- B1 ThAs: r2SCAN modulus of rigidity 50.6 GPa, Young's modulus 131 GPa
- LiPt2Zn [I4/mmm]: r2SCAN+rVV10 modulus of rigidity 54 GPa, Young's modulus 146 GPa
- LiThCu2P2 [P-3m1]: r2SCAN modulus of rigidity 51 GPa, Young's modulus 120 GPa
- Eu3Au2Zn2As4 [P-3m1]: r2SCAN modulus of rigidity 35 GPa, Young's modulus 90 GPa
- Rb2NaAu3As2 [R-3m, rhombohedral]: r2SCAN+rVV10 modulus of rigidity 12 GPa, Young's modulus 31 GPa
- IrGe [Pnma, orthorhombic]: r2SCAN modulus of rigidity 68.2 GPa, Young's modulus 182 GPa
- LaIrIn2 [Cmcm, orthorhombic]: PBE modulus of rigidity 26 GPa, Young's modulus 71 GPa
- Li2GeVO5 [P4/nmm]: r2SCAN modulus of rigidity 56 GPa, Young's modulus 143 GPa